Q: What does PBEsol give for the band of the O-H stretch of weakly hydrogen-bonded OH bonded to Si (the lower in wavenumber of 2 such; one mode per cell) at the reacting site before the step O-H* + Hf(MeCp)2Me(OMe) → O-Hf(MeCp)2(OMe)* + CH4 on α-cristobalite SiO2(101) with 4.9 single silanols per nm² (1.6 nm² cell) (remark: such values missed their lab check in r2SCAN+rVV10)?
A: The harmonic frequency is 3493 cm-1.